Simulation summary

Q: What does r2SCAN+rVV10 shifted to the HSE06 gap give for monoclinic Ni(NH$_3$)$_4$(SCN)$_2$ [C2/m, monoclinic]?
A: The onset of direct absorption at 1 per μm is 5.32 eV, the calculated onset above band gap is 0.22 eV, the onset of direct absorption at 10 per μm is 6.15 eV, the direct absorption at 589 nm is 0.00 per μm and the efficiency of an ideal solar cell 0.5 μm thick by direct absorption is 0.0 %.

Q: What does r2SCAN+rVV10 give for TlGaBr3 [P21/c]?
A: The nearest neighbours (Ga–Br) is 2.38 Å, the nearest neighbours (Ga–Ga) is 2.38 Å and the nearest neighbours (Tl–Br) is 3.30 Å.

Task: estimate the DFT-r2SCAN result for tetragonal SnF$_3$ [P4$_2$/mcm, tetragonal].
Answer: mean Bader basin volume (Sn) 14.3 Å³ and mean Bader basin volume (F) 14.8 Å³

Q: What does DFT-r2SCAN give for Ir2In3 [Immm]?
A: The bulk modulus is 141 GPa.

Q: What does DFT-r2SCAN give for monoclinic lithium magnesium orthosilicate [P2$_1$/c, monoclinic]?
A: The elastic constant (C46) is 0.5 GPa.

Task: estimate the DFT-r2SCAN result for orthorhombic ZnInSnS$_4$ [Imma, orthorhombic].
Answer: quadrupole coupling size (In) 21.1 MHz, highest NQR line (In) 3.36 MHz, field gradient Vzz (Sn) 0.67 ×10²¹ V/m² and field gradient's asymmetry (Sn) 0.05

Task: estimate the DFT-r2SCAN result for monoclinic Ca$_3$Ni$_2$Sn$_4$ [C2/m, monoclinic].
Answer: mean interband ε2 from 800 to 2500 nm 23

Q: What does DFT-r2SCAN give for monoclinic Ba$_2$Gd(BO$_3$)$_2$Cl [P2$_1$/m, monoclinic]?
A: The quadrupole coupling size (Cl) is 2.78 MHz and the highest NQR line (Cl) is 1.51 MHz.